Computed values

Task: estimate the r2SCAN result for fcc Cu(100) roughened by a half-monolayer strip of its own atoms between two straight steps (neighbouring steps ca. 12.6 Å apart, surface area 64 Å² per cell) (remark: not checked against measurements).
Answer: share of surface-reflected electrons that conserve k∥ 0.23 and share of reflected electrons that change band 0.00

Q: What does r2SCAN give for fcc Rh(110) with 8.2 nm⁻² of O, randomly deposited and then annealed (2 structures sampled and averaged, surface repeat unit of 123 Å²) (remark: not checked against measurements)?
A: The share of surface-reflected electrons that conserve k∥ is 0.37 and the share of reflected electrons that change band is 0.47.

Q: What does r2SCAN give for bcc Mo(110) under a thin melt-quenched Ru layer (layer of 28 atoms per nm², mean of 2 samples, 112 Å² surface cell) (remark: not checked against measurements; a learned potential made the layer; so thin a layer can crystallize, which makes the result depend on the cell; the samples are probably one ordered structure)?
A: The share of surface-reflected electrons that conserve k∥ is 0.57 and the share of reflected electrons that change band is 0.19.

Q: What does r2SCAN give for bcc Mo(100) roughened by 0.5 monolayer of its own atoms on random lattice sites and then with 3.8 Cl atoms per nm², deposited at random and annealed (mean of 2 samples, 159 Å² surface cell) (remark: not checked against measurements; the bare face reconstructs in this cell)?
A: The share of surface-reflected electrons that conserve k∥ is 0.32 and the share of reflected electrons that change band is 0.44.